hexagonal lanthanum(III) oxide, (V<sub>La</sub>–N<sub>O</sub>) defect complex by PBE0 (remark: the host may rearrange around N_O–v_La(0)) → metastable (0/-1) thermodynamic transition level above the valence band edge 3.12 eV
orthorhombic Sc<sub>2</sub>TeSe<sub>2</sub> (space group Immm), Se<sub>i</sub> by r²SCAN+rVV10 with HSE06 band edges (remark: further charges may be stable) → no. of unpaired electrons for defect charge 0 0.00, no. of unpaired electrons for defect charge -1 1, no. of unpaired electrons for defect charge -2 0.00